defect complex of Sn_Ga and H near the interface of amorphous Al2O3 on amorphous InGa3Zn2O8, depth in a-InGa3Zn2O8 = 0.7 Å, relative to interface 1
functional: r2SCAN meta-GGA
remark: one site in one model; shallow levels aren't counted
stable charge with the Fermi level at the VBM of amorphous InGa3Zn2O8: 2 e
stable charge with the Fermi level at the CBM of amorphous InGa3Zn2O8: 0.00 e

defect complex of Mg_Ga and H near the interface of amorphous HfO2 on amorphous InGa3Zn2O8, depth in a-InGa3Zn2O8 = 2.9 Å, relative to interface 1
functional: r2SCAN meta-GGA
remark: one site in one model; shallow levels aren't counted
stable charge with the Fermi level at the VBM of amorphous InGa3Zn2O8: 1 e
stable charge with the Fermi level at the CBM of amorphous InGa3Zn2O8: 0.00 e